Computed values

| compound | symmetry | system | theory | result |
|---|---|---|---|---|
| TiWCo$_5$RuAl$_4$ | Pmmm | - | optPBE-vdW | net moment 0.21 μB/atom |
| Pb$_2$ZrSnO$_6$ | Pmm2 | biaxially strained by +2% in the (001) plane | r²SCAN | mean electron mass 0.36 m_e |